Computed values

r²SCAN + spin-orbit coupling gives monoclinic yttrium cobalt aluminum oxide Y₂CoAlO₆ [P2₁/c, #14] a valence spin splitting of 0.00 meV, a valence spin splitting coefficient α of 0.00 eV Å, a conduction spin splitting of 0.00 meV and a conduction spin splitting coefficient α of 0.00 eV Å. r²SCAN gives orthorhombic intermetallic Sr₆PdAg₅ [Cmmm, #65] a plasma frequency of 5.00 eV, a rms Fermi velocity of 6.15 ×10⁵ m/s, a resistivity times mean free path of 13.1 ×10⁻¹⁶ Ω m², a lowest plasma frequency of 4.92 eV, a highest plasma frequency of 5.12 eV and a resistivity times mean free path along best axis of 12.4 ×10⁻¹⁶ Ω m². r²SCAN+rVV10 gives Fr3PaTe4 [Cmmm] an energy of formation of -1.13 eV per atom. r²SCAN predicts that Pt3AgGa2 [P4/mmm] has a field gradient Vzz (Ag) of -1.63 ×10²¹ V/m², a field gradient's asymmetry (Ag) of 0.00, a field gradient Vzz (Ga) of -3.19 ×10²¹ V/m², a field gradient's asymmetry (Ga) of 0.00, a quadrupole coupling size (Ga) of 13.2 MHz and a highest NQR line (Ga) of 6.60 MHz. r²SCAN predicts that tetragonal scandium rhodium iridium silicide ScRhIrSi₂ [I-4m2, #119] has a permittivity at 633 nm (ε1) of 1.2 and a permittivity at 633 nm (ε2) of 17. r²SCAN gives SrCaPt4 [F-43m] a shear modulus of 58.7 GPa, a Young's modulus of 154 GPa, a Poisson ratio of 0.31, a density of 13 g/cm³, a hydrostatic bulk modulus of 139 GPa and a universal anisotropy index of 0.17. r²SCAN + spin-orbit coupling gives triclinic C₁₇H₁₈N₂OS [P-1, #2] a valence spin splitting of 0.00 meV, a valence spin splitting coefficient α of 0.00 eV Å, a conduction spin splitting of 0.00 meV and a conduction spin splitting coefficient α of 0.00 eV Å. r²SCAN shifted to the HSE06 gap predicts that monoclinic Rb₃Sn₂(SO₄)₂Cl₃ [C2/m, #12] has a refractive index at long wavelengths of 1.73, an electronic permittivity of 3.00, a refractive index at 589 nm of 1.77, a birefringence at long wavelengths of 0.046, a birefringence at 589 nm of 0.059 and a Abbe number of 25. r²SCAN gives tetragonal intermetallic Nb₃Ga₂ [P4/mbm, #127] a states at the Fermi level per eV per atom of its element (Nb 4d) of 0.52, a states at the Fermi level per eV per atom of its element (Ga 4s) of 0.004 and a states at the Fermi level per eV per atom of its element (Ga 4p) of 0.080. r²SCAN predicts that monoclinic intermetallic Ti₅Ta₂Nb₅ [C2/m, #12] has a states at Fermi level with spin-orbit coupling of 1.35 per eV per atom and a cohesive energy with spin-orbit coupling of 5.80 eV/atom. r²SCAN gives monoclinic iron cobalt gallium carbide Fe₂CoGaC [C2/m, #12] a largest spin moment within a sphere of 2.26 μB. r²SCAN gives Ca2NpO5 [Cmcm] a calculated least direct gap of 1.87 eV and a calculated band gap with spin-orbit coupling of 1.48 eV. r²SCAN predicts that tetragonal intermetallic La₄AgZn [P4/mmm, #123] has a bulk modulus of 36 GPa. r²SCAN+rVV10 gives monoclinic CuTeBr [P2₁/c, #14] an energy above hull of 8 meV/atom, a cohesive energy of 2.98 eV/atom, a density of 5.61 g/cm³ and a formation energy with spin-orbit coupling of -0.269 eV/atom. r²SCAN gives cubic intermetallic Mg₈Sn₄Bi [Pm-3m, #221] an electrons per atom (filled shells, Sn 5s) of 1.7, a band centre from the Fermi level (filled shells, Sn 5s) of -7.91 eV, an electrons per atom (filled shells, Sn 5p) of 4.2, a band centre from the Fermi level (filled shells, Sn 5p) of -2.84 eV, an electrons per atom (filled shells, Bi 6s) of 1.9 and a band centre from the Fermi level (filled shells, Bi 6s) of -11.38 eV. r²SCAN gives LaMg6In4 [P-6m2] a wavelength (dip in reflectance) of 580 nm and a reflectance (dip in reflectance) of 65 %.